Computed values

Crystal, Space group, System, Method, Remark, E_form [eV]
L21 MnNi2Si, -, "neutral silicon-site vacancy, 32-atom cell, chemical potentials of the pure elements", PBEsol, -, 3.04
Nb2CN, "Pmmn, #59", "neutral native carbon interstitial, 32-atom cell, chemical potentials of the pure elements", PBEsol, -, 4.29
Ga7P4As2Sb, "P1, #1", "neutral gallium-site vacancy (next to 1 As, 1 P and 2 Sb), 28-atom cell, chemical potentials of the pure elements", PBEsol+D3(BJ), doubtful: it includes the strain energy of another functional's geometry, 2.35
NbMo3S8, "P-6m2, #187", "neutral sulfur-site vacancy (site 4 of 4), 36-atom cell, chemical potentials of the pure elements", optB88-vdW, doubtful: it includes the strain energy of another functional's geometry, 2.59
SnGe2SeTe2, "P3m1, #156", "neutral germanium-site vacancy (next to 6 Te), 24-atom cell, chemical potentials of the pure elements", rev-vdW-DF2, -, 0.64
ZrHf3O8, "Pmmm, #47", "neutral oxygen-site vacancy (site 1 of 4), 24-atom cell, chemical potentials of the pure elements", SCAN, doubtful: it includes the strain energy of another functional's geometry, 7.44
BaSr2Ti2SnO9, P3m1, "neutral Ti vacancy (site 2 of 2), 30-atom cell, from the pure elements", SCAN, doubtful: it includes the strain energy of another functional's geometry, 15.61
Cu, "Fm-3m, #225", "neutral hydrogen interstitial defect, 27-atom cell, chemical potentials of the pure elements", WC, doubtful: it includes the strain energy of another functional's geometry, 0.38